First-principles data

Within PBEsol on HSE06 geometries, Os_i in diamond cubic Si (charge +1, spin 1/2, about D2d symmetry, nucleus: Si with 4 Si at 2.33 to 2.36 Å, 4.79 Å from the atom with the most spin, mean of 4 alike) (remark: sensitive to the k-mesh; the isotropic part lacks core polarization) is found to have a ²⁹Si Fermi contact term of 3.28 MHz and an anisotropic part b of the silicon-29 hyperfine interaction (where A∥ = a + 2b) of 0.19 MHz. Tricarbonyl(trimethylenemethane)ruthenium adsorbed on a full inhibitor layer of (dimethylamino)trimethylsilane (bound by SiMe3(NMe2) + H* → SiC3H9* + C2H7N; 3.0 per nm²) on hydroxylated m-ZrO2(-111) surface (4.5 bridging OH/nm²) (1.33 nm² cell) was studied in HSE06-D3(BJ)//r2SCAN+rVV10 (remark: not checked against measurements), where its molecular ΔE_ads (negative for binding) equals -0.50 eV. Ni(tmeda)Cl2 adsorbed on Al/Ni-terminated NiAl(110) (tmeda: tetramethylethylenediamine) was studied in detailed balance with unit sticking on r2SCAN+rVV10//rev-vdW-DF2 (remark: the same calculation in rev-vdW-DF2 missed its lab check on binding energies; may be bound too weakly, as this method favours another spin), where its log10 of the thermal desorption rate constant k_des in s⁻¹ at 200 °C equals 1.9, its log10 of the thermal desorption rate constant k_des in s⁻¹ at 300 °C equals 4.4 and its log10 of the thermal desorption rate constant k_des in s⁻¹ at 400 °C equals 6.2. gaseous RhOF2 (name: difluorooxorhodium) was studied in B2GP-PLYP-D3(BJ)//ωB97X-D3(BJ), where its E_el(quartet) − E_el(doublet) equals 1.01 eV. Within rev-vdW-DF2, an ordered monolayer of the phosphonic acid C12H27O3P (R-PO(OH)2 → RPO3H* + ½ H2, R = dodecyl) on unmodified copper (111) (remark: not checked against measurements; a small difference, which magnifies errors) is found to have a grafting energy per additional molecule between grafting densities of 3.64 and 4.55 nm⁻² (negative = favourable) of -2.3 eV and a grafting energy per additional molecule between grafting densities of 4.55 and 5.21 nm⁻² (negative = favourable) of -2.2 eV. interstitial H atom in the vicinity of the a-ZrO2/a-Al2O3 interface (0.6 Å into the amorphous Al2O3 from interface 1, bonded to 1 O at charge +1, bonded to 1 Al + 1 Zr at charge -1) was studied in DFT-HSE06 (remark: one site in one model; this method missed its lab check; includes rebonding), where its ΔQ (+1/-1) equals 7.0 amu^½ Å. the gas-phase ion-pair formation e⁻ + PdS → Pd⁺ + S⁻ + e⁻ was studied in B2GP-PLYP-D3(BJ)//ωB97X-D3(BJ) (remark: not checked against measurements; includes a large, rough spin-orbit shift), where its E_th (thermochemical, 0 K) equals 9.04 eV. The reaction Si-N + H2O → Si-OH + H-N of one molecule with one Si-N bond in hydrogenated amorphous silicon carbonitride (SiCN:H) with 39% H (modelled as Si36N22C28H54) (at one 1.72 Å bond picked as typical, with the attacked Si bonded to 4 N, and the leaving N to 3 Si at angles of 120° and 127° to the bond, in the product) was studied in r2SCAN+rVV10 (remark: the glass is a bond-switching model; other bonds change too; the attacked bond doesn't fully break), where its internuclear distance r between the attacked silicon and the leaving nitrogen equals 1.85 angstrom, its d(Si–O) between the attacked atom and the O from the molecule equals 1.96 angstrom, its internuclear distance r from the transferred H to the O of the attacking molecule equals 1.98 angstrom and its interatomic distance between the departing N and the migrating H equals 1.03 angstrom. Within DFT-PBEsol, Ge-doped m-Hf0.5Zr0.5O2 (P21/c), 6.25 cat% Ge (clamped to the polar phase's (111) plane at -1% biaxial strain, in its own lowest orientation, one quasi-random Hf15Zr15Ge2O64 cell) (remark: not checked against measurements; the monoclinic phase is strongly distorted) is found to have an energy above the polar Pca2_1 film of -9.4 meV per formula unit. Within DFT-r2SCAN, interstitial C in diamond-cubic Ge [Fd-3m] (at the measured lattice, charge 0, Cs symmetry, local vibrational mode: the highest of 3, mainly a stretch of Ge-C) (remark: the ground state's spin is unsure) is found to have a fraction of the mode's kinetic energy localized on the defect's C atom of 0.89, a kinetic energy fraction of the mode localized on a Ge neighbor at 1.84 Å from the defect C of 0.11 and an angle between ⟨100⟩ and the displacement of the defect C atom of 4 °. Within r2SCAN+rVV10, a free-standing HfO2 slab (parent phase: polar orthorhombic Pca21, orientation: (100), cation layers: 6) (polar axis c, with 2 × (O replaced by NH) on each face per 25 Å² cell) (remark: not checked against measurements) is found to have an average surface M–O_3c bond length of 2.07 angstrom and an average Bader charge of surface O_3c of -1.31 e. H_i in cubic InP [F-43m] (charge -1, atom: In with 1 H at 2.06 Å and 4 P at 2.56 to 2.74 Å, 2.1 Å from the defect) was studied in DFT-r2SCAN, where its QTAIM atomic charge of In in the ground state equals 0.90 e and its Δq_Bader(In) relative to the pristine bulk equals 0.08 e. Within ωB97X-D3(BJ), gaseous HfH4 (name: hafnium tetrahydride) is found to have a Hf partial atomic charge (Hirshfeld) of 0.75 e and a Hirshfeld charge per H atom of -0.19 e. Within RPBE//r2SCAN+rVV10, the reaction N(surface) + H2O(g) + 1/2 H2(g) → O(surface) + NH3(g) on initially bare cubic TaN(100), after replacing 7.8 N per nm² by O (0.77 nm² cell) (remark: not checked against measurements; a rebuilt layer, which a real surface needn't reach; the starting surface has a lower form) is found to have a mean reaction energy between zero coverage and this coverage of -1.31 eV and an avg. reaction energy, initial coverage 5.2 nm⁻², final coverage as stated of -1.36 eV. Within PBE0-D3(BJ)//ωB97X-D3(BJ), the gas-phase dissociative ionization e⁻ + GeHMe3 → GeHMe2⁺ + CH3 + 2 e⁻ (remark: not checked against measurements) is found to have an E_th (thermochemical, 0 K) of 10.05 eV. ClF3 adsorbed on bare rutile SnO2(110) (coverage 0.78 per nm², intact) was studied in ωB97M-V//r2SCAN+rVV10 (remark: not checked against measurements; depends on the slab's thickness; at best metastable, as a reacted form is lower in r2SCAN+rVV10), where its adsorption energy E_ads (negative = exothermic) equals -1.18 eV. Within BEEF-vdW on rescaled rev-vdW-DF2 geometries, a single Pt-for-Si substitution 2.5 Å under the mixed Ni–Si termination of NiSi(111) (axes b < a < c) (remark: the same calculation in rev-vdW-DF2 missed its lab check on pure metals) is found to have a formation energy of substitutional Pt on the Si site (referenced to the elemental solids) of 0.89 eV and an energy change on moving the impurity to this site from an equivalent site 4.9 Å below the surface of -0.33 eV. Within DFT (LDA), niobium- and nitrogen-doped tetragonal HfO2 (space group P42/nmc) with Nb on 12.5% of the cation sites and N on 6.25% of the anion sites (stress-free, one quasi-random Hf28Nb4O60N4 cell) (remark: the same calculation in r2SCAN+rVV10 missed its lab check; the tetragonal cell is distorted, and is tetragonal only on average) is found to have an average low-frequency dielectric constant at constant strain of 54.6, a smallest principal value of ε_r^S (static) of 19.6, an intermediate principal static dielectric constant at constant strain of 62.8 and a greatest principal value of the static relative permittivity tensor at zero strain change of 81.5. Within LAK on r2SCAN geometries, an In atom (bonded to 5 O; 2.84 Å from the defect) at an O vacancy holding two H (charge +2; as one H on metal and a hydroxyl; the missing O was bonded to 3 In and 1 Ga; nearest metals Ga at 1.9 Å, In at 2.3 Å, In at 2.4 Å, In at 2.6 Å and In at 3.5 Å) in low-density a-InGaZnO4 model with ρ = 5.53 g·cm⁻³ (remark: such values missed their lab check, which had only other elements; a learned potential made the glass; includes a lasting rearrangement of the glass) is found to have a C_Q(¹¹⁵In) of 106 MHz. An O atom (neighbours Zn at 2.06 Å (which has 5 O), In at 2.12 Å (4 O), In at 2.19 Å (5 O), In at 2.26 Å (6 O); 2.67 Å from the defect) at an O vacancy (charge +1; the missing O was bonded to 3 In; nearest metals In at 2.1 Å, In at 2.2 Å, In at 2.3 Å, Ga at 3.0 Å and Ga at 3.4 Å) in amorphous InGaZnO_x (In/Ga/Zn molar ratio 3/2/1) was studied in HSE06 on r2SCAN geometries (remark: not checked against measurements; a learned potential made the glass; it may ionize in a larger cell; this form is never the stable one in HSE06), where its ¹⁷O isotropic hyperfine coupling constant equals -54.2 MHz, its ¹⁷O hyperfine coupling A_xx (smallest-magnitude principal value) equals -42.2 MHz, its ¹⁷O hyperfine principal value (intermediate in magnitude) equals -42.7 MHz and its largest-magnitude principal component of the oxygen-17 hyperfine interaction equals -77.9 MHz. Within RPBE, Co_Ti in TiSi2 [Cmcm] (remark: not checked against measurements) is found to have a formation energy above that of the most favorable Co site, at the Ti-rich extreme where the formation energy of a native defect falls to zero of 2.61 eV, a formation energy above that of the most favorable Co site, at the Si-rich extreme where the formation energy of a native defect falls to zero of 0.00 eV and a formation energy relative to the most stable Co site, at the midpoint of the chemical potential range of 0.97 eV. Within optB88-vdW//rev-vdW-DF2, the surface step Ti(CH2)(ads) → Ti(ads) + CH2(ads) on Al3Ti(110) with Al termination (remark: this method puts whole depositions too far uphill; the program warned about an electronic state) is found to have a Δ_rE for separately adsorbed species of 0.56 eV. C_O in α-Al2O3 (charge +1, spin 1/2, about C1 symmetry, nucleus: O with 4 Al at 1.84 to 2.17 Å, 2.51 Å from the atom with the most spin) was studied in DFT-HSE06 (remark: this charge is never the stable one), where its p-orbital spin population in the atom's PAW sphere equals 0.045 electrons. Within r2SCAN ΔSCF on r2SCAN+rVV10 geometries, an O atom (bonded to C, and to Ru of the surface; one of 3 alike) of intact adsorbed tricarbonyl(2,3-dimethylbutadiene)ruthenium on Ru(0001) (clean surface) (coverage 0.99 per nm²) (remark: its lab check passed, but had no case like this; at best metastable, as a reacted form is lower) is found to have an O 1s core-level binding energy relative to E_F (calibrated against one experimental peak) of 530.90 eV.